Within transition-state theory on ωB97M-V//r²SCAN+rVV10, the reaction O-[C5H13O2Si]* + RuCp2 → O-Ru(C5H5)* + [C5H13O2Si]C5H5 (RuCp2 = bis(cyclopentadienyl)ruthenium) at a full inhibitor layer of trimethoxy(propyl)silane (bound by Si(nPr)(OMe)3 + H* → SiC5H13O2* + CH4O; 2.8 per nm²), less one molecule per cell, on amorphous SiO2 with 4.1 OH per nm² (1.45 nm² cell, gas at 10 Pa) (remark: not checked against measurements; a higher saddle may lie on the way; from a constrained structure, not a true saddle; one patch of a glass that a learned potential made; the slab has a lower form; with estimated vibrations) is found to have a log k (base 10, k in s⁻¹) for the surface reaction from the adsorbed state at 250 °C of -25.6.